Q: What does HSE give for a (010) surface slab of HgCdMgS$_3$ (about 8 Å thick ({100} on the underlying tetragonal axes), with Se for the outermost S)?
A: The computed band gap E$_g$ is 2.13 eV.

Task: estimate the HSE result for the (100) surface of HfNi7As2 in I4/mmm (3.7 Å film).
Answer: computed band gap E$_g$ 0.00 eV

Q: What does HSE give for ordered Mg$_{0.8}$Zn$_{0.2}$Se (11$\bar{2}$0) in R3m (8.3 Å film)?
A: The computed band gap E$_g$ is 3.50 eV.

Q: What does r²SCAN+SOC give for SnIn$_2$Rh$_2$ (101) in P4/mbm (11.4 Å film)?
A: The computed band gap E$_g$ is 0.00 eV.